DFT results

We ran r2SCAN on r2SCAN+rVV10 geometries on an N atom (in C5H9N2, which has no bond to the surface; bonded to 3 C; one of 2 alike) of reacted 1,3-dimethylimidazol-2-ylidene (turned into C5H9N2 (with H from the slab, with no bond to the surface)) on (100)-oriented Si0.5Ge0.5 in the 2×1 dimer reconstruction with one chemisorbed H at every dimer atom (coverage 0.82 per nm²) (remark: one random arrangement of the alloy; other products may be lower; a charge-transfer final state, so the main line may lie higher) and found that its Bader charge of N (with the core hole, counting its charge) is -1.22 e and its adsorbate's gain of Bader electrons with the core hole (which overstates the charge transfer) is 0.49. We ran HSE06 on r2SCAN+rVV10 geometries on Ti-doped monoclinic Hf0.5Zr0.5O2 (P21/c) with 9.38% of cation sites substituted (stress-free, one quasi-random Zr15Hf14Ti3O64 cell) (remark: not checked against measurements) and found that its theoretical band gap (counting any defect levels) is 4.63 eV. We ran PW6B95-D3(BJ)//ωB97X-D3(BJ) on the gas-phase protolysis Ir(MeCp)(chd) + HI → Ir(chd)I + MeCpH (MeCpH: 1-methylcyclopentadiene, chd: 1,3-cyclohexadiene) (remark: the same calculation in ωB97M-V missed its lab check on activation energies; the saddle lies below the separated products) and found that its activation enthalpy at 298 K (from separated reactants, singlet path) is 74.9 kJ/mol. We ran PW6B95-D3(BJ)//ωB97X-D3(BJ) on the product complex of the gas-phase ligand exchange Co(CH2CHCH2)(CO)3 + SiH2Cl2 → CoH(CO)3 + SiHCl2CH2CHCH2 (singlet) (remark: not checked against measurements) and found that its enthalpy at 298 K relative to the separated reactants is -31.8 kJ/mol. We ran ωB97M-V//PBE0-D3(BJ) on the gas-phase reaction Nb(CH3O)5 → NbH(CH3O)4 + HCHO (remark: not checked against measurements) and found that its reaction enthalpy at 298 K is 204.0 kJ/mol. We ran harmonic transition-state theory on r2SCAN+rVV10//rev-vdW-DF2 on CC(CF3)O(ads) → CF3CO(ads) + C(ads) on Ir(211) (remark: the same calculation in rev-vdW-DF2 missed its lab check on barriers) and found that its log10 of the forward rate constant in s⁻¹ (200 °C) is 2.8, its log10 of the forward rate constant in s⁻¹ (300 °C) is 4.6, its log10 of the forward rate constant in s⁻¹ (400 °C) is 5.9 and its log10 of the backward rate constant in s⁻¹ (300 °C, per site at unit coverages) is 1.6. When phenylphosphonic acid adsorbed on bare Cu(111) (0.88 nm² cell, gas at 10 Pa) is calculated with transition-state theory on optB88-vdW//r2SCAN+rVV10 (remark: not checked against measurements), the log10 of the equilibrium fractional coverage by the intact molecule, ignoring reactions (250 °C) is -2.5. When N on O's site in amorphous InGaZnO4 of low density (4.75 g/cm³) (at an O site originally bonded to Ga at 1.82 Å, In at 2.07 Å, In at 2.17 Å) is calculated with r²SCAN (remark: a learned potential made the glass; not checked against measurements, and a related check on crystals missed; the RPA puts such levels lower in energy; one site in one model), the transition level below conduction band (+1/-1) is 0.84 eV. We ran PBE0-D3(BJ)//ωB97X-D3(BJ) on the gas-phase dissociative electron attachment e⁻ + GeCl3(NSi2H6) → GeCl3⁻ + NSi2H6 (remark: not checked against measurements) and found that its thermochemical threshold energy at 0 K is -0.06 eV. When the band of the antisymmetric deformation of CH3 bonded to Si (2 modes per cell) at the reacting site before the step SiH2CH3* → SiH* + CH4(g) (at two bonded surface atoms (Si-SiH2CH3 and Si-H)) on otherwise H-saturated Si(110) surface (1.3 nm² cell) is calculated with GGA-PBEsol (remark: not checked against measurements; rough, from few k-points), the infrared intensity (per cell, summed over both in-plane directions) is 1.9 km/mol. When the gas-phase dissociative ionization e⁻ + ZnMe(OMe) → ZnMe + OCH3⁺ (rearranged) + 2 e⁻ is calculated with PBE0-D3(BJ)//ωB97X-D3(BJ) (remark: not checked against measurements), the thermochemical threshold energy at 0 K is 10.86 eV. When the reaction Mg(acac)2* → Mg vacancy + Mg(acac)2(g) at a top Mg atom (originally bonded to 5 Cl) on (10-14) MgCl2 surface (1.56 nm² cell) is calculated with HSE06-D3(BJ)//r2SCAN+rVV10 (remark: not checked against measurements), the desorption energy of the etch product is 2.63 eV.